Simulation summary

S at the fcc Cu Σ13 (320)[001] symmetric tilt boundary (one segregated atom for every 0.69 nm² of boundary) was studied in RPBE (remark: only its sign in r2SCAN was checked against measurements), where its Rice-Wang change in work of separation per solute atom, solute at its most stable site on either fracture surface (negative if embrittling) equals -1.57 eV.

Within DFT (PBEsol), Zn at the bcc Mo Σ3(110) twist grain boundary (one segregated atom for every 0.84 nm² of boundary) (remark: only its sign in r2SCAN was checked against measurements) is found to have a Rice-Wang change in work of separation per solute atom, solute at its most stable site on either fracture surface (negative if embrittling) of -0.90 eV.